Compound; Theory; Work of separation [J/m²]; Shortest distance across [Å]; Interface dipole [eV]
Pa-3 SrN2O6(100) on P4/nmm SnO(001); r²SCAN+rVV10; 0.17; 3.31; 0.44